DFT results

According to r2SCAN meta-GGA, GeIrO$_{3}$ (Pm, monoclinic) has a magnetic moment per atom of 0.02 μB per atom.
At the r2SCAN+rVV10 level, KAuTe (Pmma, orthorhombic) shows a bulk modulus of 21 GPa.
At the DFT (PBEsol) level, MnNb15O11 (P4/mmm) shows a magnetic moment per atom of 0.00 μB per atom.
According to r2SCAN+U, HfTi3O5 (Pm) has a density of 6.77 g/cm^3 and an E$_{compound}$ − E$_{competing}$ phases of 136 meV atom⁻¹.
According to derived from the RPA on a second structure type (on r2SCAN's orbitals), NaCaSb (F-43m) (type: ZrBeSi) has an absolute RPA energy difference relative to the ZrBeSi-type structure of 6 meV atom⁻¹.
At the r2SCAN meta-GGA level, Zn$_{3}$(PO$_{4}$)$_{2}$ (Cmce, orthorhombic) shows a bulk modulus of 88 GPa.
At the r2SCAN meta-GGA level, Na$_{4}$TlNiO$_{3}$ (P4/mmm, tetragonal) shows a largest atomic magnetic moment of 0.85 Bohr magnetons, a saturation magnetisation μ_0M_s of 0.00 T, a Fermi-level spin polarization magnitude of 0.00 % and an energy of the lowest non-ferromagnetic order relative to the ferromagnetic state of -4 meV per magnetic atom.
According to r2SCAN meta-GGA, AlMo$_{4}$N$_{8}$ (P-3, trigonal) (without spin polarization) has a cell volume per atom of 14.1 Å3/atom.
According to r2SCAN meta-GGA, TbTiVN$_{4}$ (P-1, triclinic) (remark: 4f moments left out) has a magnetic moment per atom of 0.00 μB per atom.
At the r2SCAN meta-GGA level, Zr$_{2}$FeSi$_{2}$ (P4/mbm, tetragonal) shows a cell volume per atom of 16.5 Å3/atom.
According to r2SCAN meta-GGA, ErMnSi (Pnma, orthorhombic) has a bulk modulus of 89 GPa.
At the r2SCAN meta-GGA level, Cr$_{2}$Ge (P31m, trigonal) shows a cell volume per atom of 14.6 Å3/atom.
According to r2SCAN+U+rVV10, NiH$_{6}$C$_{4}$O$_{6}$ (P2$_{1}$/c, monoclinic) has a largest atomic magnetic moment of 1.71 Bohr magnetons, a saturation magnetisation μ_0M_s of 0.00 T and an energy of the lowest non-ferromagnetic order relative to the ferromagnetic state of -10 meV per magnetic atom.
At the r2SCAN+rVV10 level, PbInTeI (Pmm2, orthorhombic) shows an E$_{form}$ of -0.41 eV per atom.
According to r2SCAN meta-GGA, HfHO (P-4m2, tetragonal) has a bulk modulus of 183 GPa.
According to r2SCAN+rVV10, ScZrPS$_{6}$ (C2/c, monoclinic) has a density of 2.74 g/cm^3, an E$_{compound}$ − E$_{competing}$ phases of 64 meV atom⁻¹ and an atomization energy per atom of 4.85 eV per atom.
According to HSE06 hybrid DFT, AuZn2In (Pmmn) has a theoretical band-gap energy of 0.00 eV.
According to r2SCAN meta-GGA, CdPo (F-43m, cubic) has an E$_{form}$ of -0.37 eV per atom.
According to r2SCAN+U+rVV10, Sr$_{4}$Mn$_{2}$NCl$_{9}$ (P-42$_{1}$m, tetragonal) has an E$_{form}$ of -2.32 eV per atom.
At the r2SCAN+DMFT at 600 K with a fixed double counting level, V$_{2}$Mn$_{3}$Ge (Immm, orthorhombic) (double counting: fixed, bands: r2scan, kelvin: 600) shows a magnetic-ion character at the poorer band edge in DMFT, set to 0 if gapless or if a wide band determines the gap of 0.00 %.
At the r2SCAN meta-GGA level, Sb$_{2}$TeO$_{8}$ (P2$_{1}$/c, monoclinic) (without spin polarization) shows a density of 6.56 g/cm^3 and an atomization energy per atom of 3.97 eV per atom.
At the r2SCAN+rVV10 level, PtSb2S4 (Pnma) shows a magnetic moment per atom of 0.00 μB per atom.
According to r2SCAN meta-GGA, LaCu$_{2}$O$_{4}$ (C2/c, monoclinic) (remark: the magnetic order is undecided) has a largest atomic magnetic moment of 0.56 Bohr magnetons, a saturation magnetisation μ_0M_s of 0.00 T and an energy of the lowest non-ferromagnetic order relative to the ferromagnetic state of -1 meV per magnetic atom.
At the r2SCAN+U level, V$_{8}$Si$_{3}$O$_{16}$ (P-4m2, tetragonal) shows a bulk modulus of 167 GPa.